Calculated properties

Calculations on Cu migration by the vacancy mechanism in NiSi2 [Fm-3m] (on Si's site, paired with a vacancy of Si) with r2SCAN (remark: not checked against measurements) yield a solute–vacancy binding enthalpy at 0 K (positive when the pair is bound) of -0.20 eV.
With HSE06, we obtain for an Au dopant on a Sc site in cubic scandium oxide [Ia-3] (on the 24d site with 6 O neighbours at a mean 2.12 Å) (remark: spin-orbit coupling matters here, and is left out; less sure for a partly filled d or f shell; a charge may not be stable; the carriers may be the host's own; the host's gap may be too narrow) a (+2/+1) CTL above the VBM of 1.09 eV and a (+2/+1) CTL below the CBM of 4.62 eV.
Calculations on gaseous Hf(allyl)(NMe2)3 (name: (allyl)tris(dimethylamido)hafnium) with G0W0@ωB97X-D3(BJ)//ωB97X-D3(BJ) (remark: not checked against measurements) yield a binding energy of occupied level 19, counted from the highest, with levels of like energy grouped of 19.5 eV, a binding energy of occupied level 20, counted from the highest, with levels of like energy grouped of 21.4 eV, a binding energy of occupied level 21, counted from the highest, with levels of like energy grouped of 22.5 eV, a binding energy of occupied level 22, counted from the highest, with levels of like energy grouped of 24.9 eV, a binding energy of occupied level 23, counted from the highest, with levels of like energy grouped of 26.7 eV and a binding energy of occupied level 24, counted from the highest, with levels of like energy grouped of 39.1 eV.
With HSE06 on r²SCAN geometries, we obtain for an O atom (bonded to 3 Ga at 1.83 to 1.96 Å) in amorphous oxide of Ga and Zn in the atomic ratio 2:1 (defect-free, quenched sample 6) (remark: such values missed their lab check; a learned potential made the glass) a C_Q(¹⁷O) of 5.68 MHz.
With a mean-field microkinetic model on rev-vdW-DF2 (worse than guessing on published processes), we obtain for thermal ALD of RhAl on Al/Rh-terminated RhAl(110) from Rh(Me-amd)(CO)2, then AlI3, then H2 (doses: 10 Pa for 2 s then 100 Pa for 10 s then 100 Pa for 10 s, with 5 s purges, Me-amd: N,N'-dimethylacetamidinate) (remark: this model missed its lab check; growth from the precursor alone may be false; the precursor already loosens a ligand as it lands; the model has no sink for the precursor's carbon, so any that stays limits growth; by-products leave only because the model's crowding weakens their binding; unlimited, CVD-like growth from an endless supply of gas, off the film's composition, with solid Al2O3 favoured) a net number of Al atoms deposited per unit area per cycle at 100 °C of 0.079 atoms/nm² and a net number of Rh atoms deposited per unit area per cycle at 100 °C of 2.0 atoms/nm².
Calculations on a vacant O site complexed with a C dopant on an O site in monoclinic gallium oxide (on the O site with 3 Ga neighbours at a mean 1.91 Å and the O site with 4 Ga neighbours at a mean 2.01 Å, net spin 1 μB at charge -1 and 0 μB at charge -2, in a metastable form at charge -2) with DD-r²SCAN (remark: one charge is never the lowest (negative U); the host also self-traps holes; such values missed their lab check) yield an emission FWHM at 0 K for hole capture in charge state -2 of 0.50 eV.
With harmonic transition-state theory on r²SCAN+rVV10//rev-vdW-DF2, we obtain for the reaction Ru(EtCp)2* → Ru(cyclo[C(CHCH3)CHCHCHCH])(EtCp)* + H* on Al-terminated RuAl(100) precovered with 2.5 CH3 per nm² (1.61 nm² cell) (remark: the same calculation in rev-vdW-DF2 missed its lab check on clean surfaces' barriers; may be too fast, as any rise to the separated fragments isn't counted) a log10 of the forward rate constant in s⁻¹ at 200 °C of -0.3, a log10 of the forward rate constant in s⁻¹ at 300 °C of 1.9 and a log10 of the forward rate constant in s⁻¹ at 400 °C of 3.5.
With HSE06 on r²SCAN geometries, we obtain for a Zn atom (bonded to 4 O at 1.93 to 2.14 Å) in amorphous oxide of Ga and Zn in the atomic ratio 1:1 (defect-free, quenched sample 7) (remark: such values missed their lab check; a learned potential made the glass) a ⁶⁷Zn quadrupole coupling C_Q (eQV_zz/h) of 28.2 MHz.
Calculations on an O atom (bonded to 3 Ga at 1.82 to 1.90 Å) (the lower in coupling of 2 such) in amorphous oxide of In and Ga in the atomic ratio 1:5 (defect-free, quenched sample 4) with r2SCAN (remark: such values missed their lab check; a learned potential made the glass) yield a C_Q(¹⁷O) of 3.89 MHz and a η_Q of 0.57.
With r²SCAN on HSE06 geometries, we obtain for N on O's site next to a vacancy of Y in cubic Y2O3 [Ia-3] (charge +1, spin 1/2, on the Y site with 6 O at a mean 2.28 Å, about C1 symmetry, nucleus: Y with 6 O at 2.21 to 2.43 Å and 1 N at 2.87 Å, 2.87 Å from the atom with the most spin) (remark: the isotropic part lacks core polarization) a ⁸⁹Y isotropic hyperfine coupling constant of 4.04 MHz and an A_dip(⁸⁹Y) (A∥ = A_iso + 2A_dip) of -0.43 MHz.
Calculations on the band of the Si-O stretch of OH bonded to Si (mixed with the bend of OH bonded to Si; motion of the slab's own bonds; 9 modes per cell) at the reacting site before the step O-H* + Hf(OMe)4 → O-Hf(OMe)3* + MeOH on α-cristobalite SiO2(101) with 4.9 single silanols per nm² (1.6 nm² cell) with rev-vdW-DF2 (remark: not checked against measurements) yield an out-of-plane IR intensity per cell of 610 km/mol.
With PW6B95-D3(BJ)//ωB97X-D3(BJ), we obtain for the gas-phase addition of SiH2Cl2 to CrO2Cl2 to form CrO(SiH2ClO)Cl3 (remark: not checked against measurements) a ΔH_rxn at 298 K of 62.2 kJ mol⁻¹.
Calculations on the reaction N-Al(NH2)(OiPr)* + NH3 → N-Al(NH2)2* + iPrOH (co-reactant's ligand exchange; following N-H* + AlMe2(OiPr) → N-AlMe(OiPr)* + CH4 and then N-AlMe(OiPr)* + NH3 → N-Al(NH2)(OiPr)* + CH4; the grafted Al is bonded to one N and two NH2 of the surface) on β-Si3N4(0001) functionalized with 6.0 NH2 and 6.0 NH per square nanometer (1.50 nm² cell) with r²SCAN+rVV10 (remark: not checked against measurements; includes a rearrangement of the surface; other bonds change too) yield an E_ads before reaction (negative = bound) of -0.55 eV.
Calculations on one He atom in amorphous La2Si2O7 (at one cell's lowest site, centred 2.72 Å from the nearest atom of the undisturbed glass, closest contact He to O 2.74 Å) with r²SCAN+rVV10 (remark: not checked against measurements; a learned potential made the glass) yield a dissolution energy (referenced to the free gas, negative if favorable) of -0.01 eV and a zero-point correction to the dissolution energy of 0.03 eV.
With ωB97M-V/C-PCM//B3LYP-D4 with no outer waters, we obtain for the reaction [Sc(C3H2O4)(H2O)4]⁺ + C3H2O4²⁻ ⇌ [Sc(C3H2O4)2(H2O)2]⁻ + 2 H2O in aqueous solution (ligand, in any protonation state: malonate) (remark: the same calculation in ωB97M-V/SMD missed its lab check) a binding constant expressed as log10 K at 25 °C of 25.5.
With rev-vdW-DF2, we obtain for the band of the bend of OH bonded to two Hf (the highest in wavenumber of 3 such; 2 modes per cell) at the reacting site before the step O-H* + HfCp2Cl2 → O-Hf(C5H5)2Cl* + HCl on hydroxyl-terminated monoclinic HfO2(-111) with 2.3 terminal and 2.3 bridged OH per nm² (1.3 nm² cell) (remark: such values missed their lab check in r2SCAN+rVV10; other bonds also changed, which the equation doesn't show) an ω_harm (intensity-weighted mean) of 809 1/cm.
Calculations on a shorted capacitor of wurtzite AlN (0001) between Ru(0001) electrodes (8 cation planes thick, hcp Ru strained to fit the film, abrupt single-domain model, with 1/3 H added for each outermost cation at its top interface, polarized toward the top interface) with r²SCAN+rVV10 (remark: not checked against measurements; includes any change in the interface's reconstruction) yield a H incorporation energy at the interface vs. the stoichiometric interface and H2 at 0 K (uncorrected) of -0.28 eV per H added.
With r2SCAN, we obtain for zinc telluride [F-43m] (in shear on (111) along [11-2], other stresses relaxed) (remark: on a k-mesh that may miss the band edges) a computed band gap at 38.5% shear strain of 0.26 eV, a computed band gap at 42% shear strain of 0.11 eV, a computed band gap at 45.5% shear strain of 0.00 eV, a computed band gap at 49% shear strain of 0.00 eV, a computed band gap at 52.5% shear strain of 0.00 eV and a computed band gap at 56% shear strain of 0.00 eV.
With r²SCAN-D4//ωB97X-D3(BJ), we obtain for the gas-phase dissociative electron attachment e⁻ + TeMe(NHtBu) → TeMe + NHtBu⁻ (remark: not checked against measurements) a minimum energy thermochemically required for the reaction at 0 K of 1.20 eV.
With PW6B95-D3(BJ)//ωB97X-D3(BJ), we obtain for the initial complex formed by RuF5 and Si2Cl6 en route to Ru(SiCl3)F4 and SiCl3F via gas-phase silylation (quartet) (remark: not checked against measurements) a ΔH(298 K) relative to separated reactants of -78.2 kJ mol⁻¹.
Calculations on an O atom (bonded to 2 In and 2 Zn; 2.77 Å from the defect) at an O vacancy holding one H (charge -1; as H on metal; the missing O was bonded to 3 In and 1 Zn; nearest metals In at 2.1 Å, Zn at 2.3 Å, In at 2.4 Å, In at 2.4 Å and In at 3.1 Å) in amorphous indium gallium zinc oxide with an atomic ratio of In:Ga:Zn = 1:3:6 with r2SCAN (remark: not checked against measurements; a learned potential made the glass; it may ionize in a larger cell; metals trap two of the electrons, and in HSE06 such forms are almost never as stable as charge +1; without the cell's charged background, about 0.2 eV higher per unit of positive charge; with the core hole its sign may differ) yield an O 1s binding energy shift in the initial-state approximation, relative to the O mean in the pristine film of -0.37 eV and an initial-state contribution to the O 1s binding energy shift, referenced to the same atom with no defect present of -0.10 eV.
Calculations on the reaction Mo(C6H6)* → Mo(cyclo[CCHCHCHCHCH])* + H* on Si-terminated Mo5Si3(110) with rev-vdW-DF2 (remark: this method puts whole depositions too far uphill) yield a ΔE_rxn (species adsorbed separately) of 0.69 eV.
With HSE06, we obtain for F on N's site next to Fe on Ga's site in wurtzite GaN [P63mc] (charge +2, spin 5/2, about Cs symmetry, nucleus: N with 1 Fe at 1.91 Å and 3 Ga at 1.95 to 1.97 Å, 1.91 Å from the atom with the most spin, mean of 2 alike) an integrated p spin density inside the atomic PAW sphere of 0.123 electrons.
With r²SCAN+rVV10, we obtain for an O vacancy with 2 N in place of 2 O beside it near the interface of amorphous HfO2 on monolayer WSe2 (2.0 Å into the amorphous HfO2 from interface 1) (remark: one site in one model; shallow levels aren't counted; a nearby site is lower; a lower state of another sort isn't counted; the defect moves or rebonds away from this site; includes a wider rearrangement of the stack) an equilibrium defect charge for any Fermi-level position within the band gap of monolayer WSe2 of 0.00 e.